| Compound | Space group | Case | Functional | Result |
|---|---|---|---|---|
| monoclinic Ca2VO3 | C2/m | titanium substituting for vanadium (Ti(V)), 1 in 8 | hybrid DFT (HSE06) | lattice constant a 5.681 Å; unit cell dimension b 3.290 Å; c-axis lattice parameter 7.891 Å; average nearest-neighbor distance at the 6-coordinate dopant site 2.228 Å; relative variation of the volume per atom 0.232 % |
| orthorhombic Ca2Pd3Pt3Al4 | Cmmm | - | SevenNet-0 (machine-learned potential) | ΔH_f -0.96 eV/atom |
| monoclinic Y6Se2S3 | C2/m | lutetium substituting for yttrium (LuY) (next to 6 S), 1 in 18 | DFT (r2SCAN) | lattice constant a 6.785 Å; unit cell dimension b 3.919 Å; c-axis lattice parameter 19.57 Å; average nearest-neighbor distance at the 6-coordinate dopant site 2.709 Å; relative variation of the volume per atom -0.522 % |
| hexagonal TiNbSi(10-10) | P-62m | 5.9 Å film | mBEEF | density of electronic states g(E) within roughly 0.2 eV on either side of the Fermi level 1.058 states/eV per atom |
| tetragonal LaPtAuSi2(100) | P4/nmm | 10.8 Å film | DFT (r2SCAN) | mean nearest-neighbour (NN) spacing 2.612 Å; film thickness (nucleus to nucleus) 8.832 Å; shortest interatomic distance 2.397 Å |
| Mn2AgSnSe4 | I-42m | neutral Mn vacancy, 32-atom cell | PBEsol+DMFT | highest long-lived on-site d-electron moment in the paramagnetic (PM) phase 4.385 μB; max. instantaneous d moment 4.437 μB |
| hexagonal Mn6Ge2P(10-10) | P-62m | 21.9 Å film | hybrid DFT (HSE06) | total magnetic moment per atom 2.26 μB/atom |
| orthorhombic Ti3CS | Cmcm | neutral oxygen in an interstitial position (O(i)), 30-atom cell, from the pure elements | MACE-MPA-0 (machine-learned potential) | formation energy -3.15 eV |